Calculated properties

Ge (P43212), (102) surface
functional: r2SCAN
remark: may be polar
γ_surf: 0.90 J/m2
experimental value: Ge (Fd-3m): surface energy = 1.06 J/m² ({111} implied)

K5Ag4TbCu4F32 (P4), (110)-oriented surface
functional: r2SCAN
remark: perhaps lowered by a distortion
γ_surf: 0.29 J/m2

NaCl-type AgI, (221)-oriented surface
functional: r2SCAN
γ_surf: 0.07 J/m2

Nb3V2Mn7 (R3m), (11-20) surface
functional: r2SCAN
γ_surf: 2.22 J/m2

BeWN2 (P63mc), (0001)-oriented surface
functional: r2SCAN
remark: may be polar
γ_surf: 2.37 J/m2

Gd2SiO5 (P21/c), (10-2) surface
functional: r2SCAN
γ_surf: 0.94 J/m2

Ti8AlC4 (I4/m), (110)-oriented surface
functional: r2SCAN
γ_surf: 2.30 J/m2

ZrFe2Co6Al3 (Immm), (100)-oriented surface
functional: r2SCAN
γ_surf: 2.30 J/m2

TeO3 (C2/c), (110)-oriented surface
functional: r2SCAN
γ_surf: 0.35 J/m2

CuAl2PN4 (Pmn21), (120) surface
functional: r2SCAN
γ_surf: 2.03 J/m2

Zr4IrSi4 (C2/m), (31-1)-oriented surface
functional: r2SCAN
γ_surf: 2.13 J/m2

alpha-Ca2SiO4 (P-3m1), (10-10)-oriented surface
functional: r2SCAN
remark: perhaps lowered by a distortion
γ_surf: 1.16 J/m2